Computed values

At the B3LYP level, KNaCd2Bi2 (space group P4mm) shows a cell volume per atom of 34.0 Å^3/atom.